We ran r²SCAN on NbCuO3(010) (P-1, No. 2) (thickness t = 4.5 Å) and found that its mean distance to the nearest neighbour is 1.846 Å, its distance between the film's outermost nuclei is 3.870 Å and its shortest distance between two atoms is 1.799 Å.
We ran r²SCAN on NbHf2Sc3N6(010) (C2/m, No. 12) (thickness t = 9.4 Å) and found that its mean distance to the nearest neighbour is 2.140 Å, its distance between the film's outermost nuclei is 7.732 Å and its shortest distance between two atoms is 2.059 Å.
When the (11-20) surface of Sc2InS (R3m) (5.3 Å film) is calculated with r²SCAN, the mean distance to the nearest neighbour is 2.630 Å, the distance between the film's outermost nuclei is 4.029 Å and the shortest distance between two atoms is 2.488 Å.
When BiSn2Ga2(100) (P4/mbm, No. 127) (thickness t = 4.3 Å) is calculated with r²SCAN, the mean distance to the nearest neighbour is 2.956 Å, the distance between the film's outermost nuclei is 3.178 Å and the shortest distance between two atoms is 2.942 Å.
When IrTaSi(001) (Pnma, No. 62) (thickness t = 3.6 Å) is calculated with r²SCAN, the mean distance to the nearest neighbour is 2.430 Å, the distance between the film's outermost nuclei is 2.258 Å and the shortest distance between two atoms is 2.327 Å.
When Al2GaAuLa(100) (Imm2, No. 44) (thickness t = 6.5 Å) is calculated with r²SCAN, the mean distance to the nearest neighbour is 2.711 Å, the distance between the film's outermost nuclei is 4.691 Å and the shortest distance between two atoms is 2.464 Å.
We ran r²SCAN on Au3Pt(110) (Pmmm, No. 47) (thickness t = 9.3 Å) and found that its mean distance to the nearest neighbour is 2.819 Å, its distance between the film's outermost nuclei is 7.216 Å and its shortest distance between two atoms is 2.771 Å.
We ran GGA-PBEsol on a (0001) film of Zn3Au3Ca (approximately 10 Å thick, indexed in the ordered unit cell, with Ba on the outermost Ca sites) and found that its mean distance to the nearest neighbour is 2.606 Å, its height between the outermost atoms is 10.37 Å and its distance from a replaced site to the nearest atom of the rest of the film is 3.075 Å.
When Zr2SbP(11-20) (P63/mmc, No. 194) (thickness t = 9.5 Å) is calculated with r²SCAN, the mean distance to the nearest neighbour is 2.618 Å, the distance between the film's outermost nuclei is 8.226 Å and the shortest distance between two atoms is 2.490 Å.
When a (110) film of ZnPdLa3 (approximately 10 Å thick, indexed in the ordered unit cell, with Nd on the outermost La sites) is calculated with GGA-PBEsol, the mean distance to the nearest neighbour is 2.846 Å, the height between the outermost atoms is 8.775 Å and the distance from a replaced site to the nearest atom of the rest of the film is 2.964 Å.
We ran r²SCAN on the (001) surface of Ca4PdIn (C2/c) (8.4 Å film) and found that its mean distance to the nearest neighbour is 2.980 Å, its distance between the film's outermost nuclei is 7.921 Å and its shortest distance between two atoms is 2.786 Å.
When a (110) film of CuAgLa (approximately 8 Å thick, indexed in the ordered unit cell, with Y on the outermost La sites) is calculated with GGA-PBEsol, the mean distance to the nearest neighbour is 2.637 Å, the height between the outermost atoms is 6.268 Å and the distance from a replaced site to the nearest atom of the rest of the film is 2.775 Å.
We ran HSE on TiZnO3(110) (P-1, No. 2) (thickness t = 11.7 Å) and found that its mean distance to the nearest neighbour is 1.813 Å, its distance between the film's outermost nuclei is 10.95 Å and its shortest distance between two atoms is 1.713 Å.
We ran r²SCAN on Co3Fe2Mn(101) (P4/mmm, No. 123) (thickness t = 10.7 Å) and found that its mean distance to the nearest neighbour is 2.415 Å, its distance between the film's outermost nuclei is 9.792 Å and its shortest distance between two atoms is 2.344 Å.
We ran GGA-PBEsol on a (11-20) film of SrBaF2 (approximately 9 Å thick, indexed in the ordered unit cell, with Mg on the outermost Ba sites) and found that its mean distance to the nearest neighbour is 2.174 Å, its height between the outermost atoms is 6.419 Å and its distance from a replaced site to the nearest atom of the rest of the film is 1.942 Å.
When Y4Mg5Ca(110) (P4/mmm, No. 123) (thickness t = 10.7 Å) is calculated with r²SCAN, the mean distance to the nearest neighbour is 3.247 Å, the distance between the film's outermost nuclei is 8.468 Å and the shortest distance between two atoms is 3.176 Å.